| compound | symmetry | theory | remark | surface energy [J/m²] | experiment |
|---|---|---|---|---|---|
| (0 0 1) Mn₂Pd₂B surface | P4/mmm | r²SCAN | perhaps lowered by a distortion | 1.26 | - |
| (101̄0) TiV₂Co₉ surface | P3̄m1 | r²SCAN | - | 2.69 | - |
| (1 0 5) ZrNb₃Fe₈ surface | I4̄2d | r²SCAN | - | 2.68 | - |
| (1̄ 1 2) Ti₅Cr₂C₇ surface | P1̄ | r²SCAN | - | 1.52 | - |
| (1 2 1) Ta₂CoB₂ surface | Immm | r²SCAN | - | 3.50 | - |
| (0001) WRe₃C₂ surface | P3m1 | r²SCAN | - | 3.66 | - |
| (0 0 1) ZrO₂ surface | C2/m | r²SCAN | - | 1.05 | ZrO2 (phase not stated): mean surface energy 0.6 J/m² |
| (1 1 1) Ir₂MoO₆ surface | P4₂/mnm | r²SCAN | - | 1.68 | - |